First-principles data

According to PET-MAD-S 1.6+D3(BJ) (machine-learned potential), a two-dimensional structure of lead(II) iodide [P6₃mc, #186] (thickness of 2 layers) has a cleavage energy of 0.19 J m⁻².
According to rev-vdW-DF2, a two-dimensional structure of CdSiSeTe₂ [R3m, #160] (layer number N = 1) has a cleavage energy of 0.33 J m⁻².